DFT results

CePt2P2 (I4/mmm)
functional: PET-OMat-S (machine-learned potential)
cell volume per atom: 17.4 Å3/atom

intermetallic Hf3Pt2PdAl3 (P-62m, hexagonal)
functional: SevenNet-l3i5 (machine-learned potential)
lowest ω_opt(Γ) (< 0 if imaginary): 60.95 cm⁻¹

CsUZrTe5 (cesium uranium zirconium telluride) (Pmma, orthorhombic), under +0.75% shear between [001] and [010]
functional: DFT (PBEsol)
computed E_gap: 0.00 eV

Pb4S3 (lead sulfide) (R-3m, rhombohedral)
functional: r2SCAN meta-GGA
bulk modulus B_0: 46 GPa